MoTi2N3 (I4/mmm), with the lattice vectors of ZrTi2N3 / GGA-PBEsol (remark: doubtful) / ω_p (basal plane) 7.253 eV